{"formula": "β-Si3N4", "sg": "No. 176", "case": "Si-site Mn, net spin moment: 3 μB for charge 0, 4 μB for charge -1", "xc": "r2SCAN", "total mass-weighted distortion ΔQ (0/-1) [amu^½ Å]": 1.16, "largest atom displacement on changing charge state, 0/-1 [angstrom]": 0.12}
{"formula": "adlayer of Cp on Si-terminated TiSi(210) (axes b < c < a)", "case": "periodic surface cell of 1.95 square nanometres", "xc": "optB88-vdW//rev-vdW-DF2", "remark": "not checked against measurements; a forced packing, past saturation", "mean energy of formation per adsorbate from CH4(g) and H2(g) at 4.6 per nm² [eV]": 5.59}
{"formula": "cubic Dy2O3", "case": "N interstitial, growth conditions chosen to minimise the dopant's formation energy, N chemical potential -1.03 eV referenced to the element", "xc": "r2SCAN with HSE06 band edges", "remark": "a lower state may be missing; the guest may have taken a host atom's site; the guest's 4f shell is frozen; not checked against measurements", "formation energy at the VBM for charge state -3 [eV]": 14.68}
{"formula": "Al(C4H10O)Cl3 (solid, SMILES for C4H10O: CCOCC)", "case": "molecular solid crystallizing in P21/c, primitive cell containing 4 formula units", "xc": "r2SCAN+rVV10//rev-vdW-DF2", "remark": "the same calculation in rev-vdW-DF2 missed its lab check on differences between like compounds", "static sublimation energy without vibrational contributions [kJ/mol]": 99.4, "latent heat of sublimation at 298 K [kJ/mol]": 95.3}